DFT results

We ran r2SCAN+rVV10 with HSE06 band edges on a R-3m SrSn2As2(0001) contact to P42/mnm MgF2(100) (remark: this method failed a lab check: a barrier's change between two metals on one substrate) and found that its n-type SBH is 2.00 eV and its p-type SBH is 7.63 eV. When a Fd-3m LiGa(100) contact to F-43m YPtSb(100) is calculated with r2SCAN+rVV10 with HSE06 band edges (remark: this method failed a lab check: a barrier's change between two metals on one substrate), the n-type SBH is 0.74 eV and the p-type SBH is -0.10 eV. When the Rh3Se8–Ge(111) interface is calculated with r2SCAN with HSE06 band edges (remark: this method failed its lab check), the n-type SBH is 0.27 eV and the p-type SBH is 0.38 eV. We ran r2SCAN+rVV10 with HSE06 band edges on Ni(111)/layered boron nitride-type BN(0001) and found that its n-type SBH is 3.13 eV. We ran r2SCAN with HSE06 band edges on the VCoSi–GaN(0001) interface (remark: this method failed its lab check) and found that its n-type SBH is 0.27 eV and its p-type SBH is 2.88 eV. We ran r2SCAN with HSE06 band edges on the Ti5Sn3–3C-SiC(110) interface (remark: this method failed its lab check) and found that its n-type SBH is -0.27 eV and its p-type SBH is 2.49 eV. We ran r2SCAN+rVV10 with HSE06 band edges on Pmmn Ag3Sn(100) on C2/m BaBiO3(001) (remark: this method failed a lab check: a barrier's change between two metals on one substrate) and found that its n-type SBH is 0.11 eV and its p-type SBH is 0.48 eV. We ran r2SCAN with hybrid band edges on amorphous Hf0.7Si0.3O1.45N0.36 on GaN (remark: a learned potential made the glass; this method failed a lab check: barrier for electrons) and found that its electron barrier height is 2.12 eV.